## Ba2MgAl3Ge4 [P-4m2], neutral Ge vacancy (site 2 of 3), 30-atom supercell, elemental reference states
DFT (PBEsol) results
formation energy: 0.98 eV

## ordered Ga0.25Al0.75N [I-42m], neutral Al vacancy (site 1 of 2), 40-atom supercell, elemental reference states
r²SCAN+D3(BJ)-ATM results
formation energy: 9.59 eV

## Bi5SbSe2Te7 [P1], neutral Bi self-interstitial, 30-atom supercell, elemental reference states
HSE06+D3(BJ) results
remark: doubtful: it includes the strain energy of another functional's geometry
formation energy: 1.61 eV

## Cd6SSe4Te [Cm], neutral Cd vacancy (site 5 of 6), 36-atom cell, from the pure elements
PBEsol+D3(BJ) results
remark: doubtful: it includes the strain energy of another functional's geometry
formation energy: 3.27 eV